Calculations on a neutral P antisite on the Al site (next to 1 P and 3 Sb) in monoclinic ordered AlP$_{0.4}$As$_{0.2}$Sb$_{0.4}$ [Cm, #8] (vs. pure elements, 30 atoms/cell) with HSE06 hybrid DFT (remark: doubtful: it includes the strain energy of another functional's geometry) yield a defect formation energy of 2.33 eV. Calculations on a neutral Mo antisite on the Se site (site 9 of 10) in rhombohedral Ta$_3$MoVSe$_{10}$ [R3m, #160] (vs. pure elements, 45 atoms/cell) with r2SCAN meta-GGA (remark: doubtful: it includes the strain energy of another functional's geometry) yield a defect formation energy of 3.87 eV. With DFT (PBEsol), we obtain for a neutral Mo antisite on the W site in orthorhombic ordered W$_{0.25}$Mo$_{0.75}$C [Pmn2$_1$, #31] (vs. pure elements, 32 atoms/cell) a defect formation energy of 0.04 eV. Calculations on the neutral Sn self-interstitial in monoclinic Sn$_4$AsTe$_2$S [P2/m, #10] (vs. pure elements, 32 atoms/cell) with r2SCAN meta-GGA yield a defect formation energy of 1.46 eV. Calculations on a neutral Mg antisite on the Zn site in rhombohedral Mg$_5$Zn [R32, #155] (48-site supercell, μ_Zn at the Zn-rich limit) with DFT (PBEsol) yield a defect formation energy of 0.01 eV. Calculations on a neutral Sc-on-Mn antisite in ScMnAlS4 [Imma] (28-atom cell, from the pure elements) with HSE06 hybrid DFT (remark: doubtful: it includes the strain energy of another functional's geometry) yield a defect formation energy of -2.11 eV. Calculations on a neutral Pt-on-Zr antisite in MgZr2Pt2 [P4/mbm] (30-atom cell, from the pure elements) with r2SCAN+SOC (remark: doubtful: it includes the strain energy of another functional's geometry) yield a defect formation energy of 1.49 eV. With vdW-DF-cx, we obtain for a neutral Cu monovacancy in rhombohedral Sr$_3$Rh$_2$Cu [R-3c, #167] (vs. pure elements, 24 atoms/cell) (remark: doubtful: it includes the strain energy of another functional's geometry) a defect formation energy of 0.64 eV. Calculations on the neutral N self-interstitial in rhombohedral Hf$_6$TiN$_7$ [R-3, #148] (vs. pure elements, 28 atoms/cell) with r2SCAN+SOC (remark: doubtful: it includes the strain energy of another functional's geometry) yield a defect formation energy of 3.08 eV. Calculations on a neutral Ru monovacancy in orthorhombic RuAg$_2$Zn$_5$ [Fmmm, #69] (vs. pure elements, 32 atoms/cell) with r2SCAN+SOC (remark: doubtful: it includes the strain energy of another functional's geometry) yield a defect formation energy of 0.83 eV. With r2SCAN+rVV10, we obtain for a neutral Li monovacancy in orthorhombic LiH$_2$AsOF$_6$ [Imma, #74] (vs. pure elements, 44 atoms/cell) a defect formation energy of 7.05 eV. Calculations on a neutral As antisite on the In site (site 4 of 7) in triclinic In$_7$PAs$_4$Sb$_2$ [P1, #1] (vs. pure elements, 28 atoms/cell) with HSE06 hybrid DFT (remark: doubtful: it includes the strain energy of another functional's geometry) yield a defect formation energy of 1.99 eV. Calculations on a neutral vanadium antisite on the Hf site in rhombohedral HfTa$_4$VC$_4$ [R-3m, #166] (vs. pure elements, 40 atoms/cell) with r2SCAN meta-GGA yield a defect formation energy of 1.50 eV. Calculations on a neutral Hf antisite on the Mo site in monoclinic HfTiMoSi$_6$ [P2, #3] (vs. pure elements, 36 atoms/cell) with DFT (PBEsol) yield a defect formation energy of 0.08 eV. With PET-OMat-S (machine-learned potential), we obtain for a neutral In vacancy (site 1 of 3) in In3Ga3AsSb5 [P3m1] (36-atom cell, from the pure elements) a defect formation energy of 2.00 eV. Calculations on a neutral Se vacancy (site 4 of 5) in Cd5ZnSe5Te [Pmm2] (24-atom cell, from the pure elements) with r2SCAN meta-GGA yield a defect formation energy of 2.96 eV. With r2SCAN+rVV10, we obtain for a neutral Al antisite on the Sc site in tetragonal ScCoAl$_5$ [P4/mmm, #123] (vs. pure elements, 28 atoms/cell) a defect formation energy of 3.11 eV. With HSE06 hybrid DFT, we obtain for the neutral Bi self-interstitial in rhombohedral Ca$_2$BiSb [R3m, #160] (vs. pure elements, 32 atoms/cell) (remark: doubtful: it includes the strain energy of another functional's geometry) a defect formation energy of 0.96 eV. Calculations on a neutral W monovacancy (next to 6 S) in hexagonal WSTe [P-6m2, #187] (vs. pure elements, 24 atoms/cell) with rVV10 yield a defect formation energy of 4.69 eV. With HSE06 hybrid DFT, we obtain for a neutral Pt monovacancy (site 1 of 3) in rhombohedral Mg$_2$Hf$_2$Pt$_3$ [R3m, #160] (vs. pure elements, 28 atoms/cell) (remark: doubtful: it includes the strain energy of another functional's geometry) a defect formation energy of 4.19 eV. With HSE06 hybrid DFT, we obtain for a neutral Co antisite on the Sc site in monoclinic ScZrCoGe$_2$ [C2/m, #12] (vs. pure elements, 30 atoms/cell) (remark: doubtful: it includes the strain energy of another functional's geometry) a defect formation energy of 0.24 eV. Calculations on a neutral Sn-on-Pd antisite in Ba2Pd6SnP [R-3m] (30-atom cell, from the pure elements) with HSE06 hybrid DFT (remark: doubtful: it includes the strain energy of another functional's geometry) yield a defect formation energy of 1.21 eV. With DFT (PBEsol), we obtain for a neutral As monovacancy (next to 3 Al and 1 Ga) in orthorhombic GaAl$_2$As$_3$ [Cmc2$_1$, #36] (vs. pure elements, 72 atoms/cell) (remark: doubtful) a defect formation energy of 3.56 eV. Calculations on a neutral Se monovacancy in tetragonal CuAlSe$_2$ [P4$_2$/m, #84] (vs. pure elements, 32 atoms/cell) with DFT (PBEsol) yield a defect formation energy of 2.24 eV.